Calculated properties

AlV3(010) (space group Cmmm, No. 65), 8.5 Å thick film
functional: rMS-RPBEl
vacuum work function: 4.46 eV

In5P2As2Sb (space group Cm, No. 8), neutral indium vacancy (next to 2 As and 2 P), 30-site supercell
functional: r2SCAN meta-GGA
avg. 1NN radial relaxation around the defect (+ outward, − inward): -0.198 Å
largest host-atom relaxation distance: 0.292 Å

WGe2 (space group I4/mmm), (101) surface, 6.1 Å film
functional: DFT (PBEsol)
vacuum work function: 4.84 eV

LiO2 (space group Pa-3), (001) surface, 4.8 Å film
functional: HISS
average DOS within approximately ±0.2 eV of the Fermi level: 0.266 states/eV per atom

Nb3N(100) (space group Pnma, No. 62), 13.7 Å thick film
functional: DFT (PBEsol)
average DOS within approximately ±0.2 eV of the Fermi level: 0.631 states/eV per atom

Ge2SeTe (space group Pmc21, No. 26), nanosheet, 2L
functional: MS1
remark: doubtful
IP: 4.19 eV

Ru4WTa5(110) (space group P4/mmm, No. 123), 6.8 Å thick film
functional: PBEsol+DMFT
maximum dynamically screened moment of a d shell in the paramagnetic state: 0.074 μ_B
largest instantaneous d-shell magnetic moment: 1.512 μ_B
quasiparticle mass enhancement: 1.048

InPt2Hf2Sb(110) (space group I-42d, No. 122), 4.5 Å thick film
functional: r2SCAN meta-GGA
electron affinity χ: 4.04 eV

In8P3As2Sb3 (space group Cm, No. 8), sulfur incorporated on the phosphorus sublattice (site 1 of 3), substituted fraction x = 1/9
functional: DFT-LDA
remark: doubtful: it includes the strain energy of another functional's geometry
energy of substitution: -0.46 eV

In2GaAs3 (space group Cmc21), (100) surface, 12.3 Å film
functional: HSE06 hybrid DFT
average nearest-neighbor distance ⟨d_NN⟩: 2.528 Å
separation of the film's two opposite outermost atomic planes: 11.67 Å
minimum atomic pair distance r_min: 2.387 Å

SnZn2Sc2 (space group P4/mbm, No. 127), neutral tin vacancy, 30-site supercell
functional: DFT (PBEsol)
average DOS within approximately ±0.4 eV of the Fermi level: 0.629 states/eV per atom

V2In2O7(110) (space group C2/m, No. 12), 5.1 Å thick film
functional: PET-OMat-S (machine-learned potential)
specific surface energy: 0.84 J m⁻²

CdZn2STe2 (space group P3m1)
functional: mBEEF
computed lowest direct band-gap energy E_dir: 1.247 eV

KAs (space group P212121), (001) surface, 17.3 Å film
functional: HSE06 hybrid DFT
computed lowest direct band-gap energy E_dir: 1.321 eV

Mg3CaBa2 (space group P4/mmm, No. 123), neutral boron interstitial defect, 24-atom cell, chemical potentials of the pure elements
functional: MACE-MPA-0 (machine-learned potential)
remark: doubtful
energy of formation: 1.38 eV

Nb2Te3(100) (space group C2/m, No. 12), 18.6 Å thick film
functional: HSE06 hybrid DFT
average DOS within approximately ±0.2 eV of the Fermi level: 0.385 states/eV per atom

Ir3Co (space group Imm2), (100) surface, 4.0 Å film
functional: DFT (PBEsol)
computed band gap: 0.00 eV

antiperovskite TlCa3N, neutral calcium self-interstitial, 40-site supercell
functional: r2SCAN meta-GGA
largest host-atom relaxation distance: 1.261 Å

Cu3Pd4V (space group Pmma, No. 51), molybdenum incorporated on the vanadium sublattice, substituted fraction x = 1/4
functional: DFT (PBEsol)
energy of substitution: 0.87 eV

In2La6NO (space group Fm-3m, No. 225), zinc incorporated on the indium sublattice, substituted fraction x = 1/8
functional: HSE06 hybrid DFT
remark: doubtful: it includes the strain energy of another functional's geometry
energy of substitution: 1.33 eV

Sc6Sb5Se (space group C2/m), (010) surface, 6.1 Å film
functional: SOGGA
average DOS within approximately ±0.2 eV of the Fermi level: 0.681 states/eV per atom

Al3Cu2NiIr2 (space group Cmm2, No. 35), neutral hydrogen interstitial defect, 32-atom cell, chemical potentials of the pure elements
functional: r2SCAN meta-GGA
energy of formation: 0.51 eV

LiBeN (space group P21/c), P substituting for N, 1 in 16
functional: HISS
computed largest eigenvalue gap in the neighborhood of the Fermi level: 3.910 eV
computed gap between the highest occupied and lowest unoccupied levels: 3.910 eV

Ga4Cu3Sr2Ge (space group P-4m2, No. 115)
functional: HSE06 hybrid DFT
E_form: -0.33 eV per atom